Simulation summary

* t-zirconia(100) surface, 10.9 Å thick film: GGA-PBE electron affinity 2.4 eV [experiment: ZrO2 (phase not stated): electron affinity 2.5 eV]
* Sb₂OS₂ (antimony oxysulfide) [C2/m, #12], two-dimensional structure, 1-layer-thick film: optB88-vdW electron affinity 3.6 eV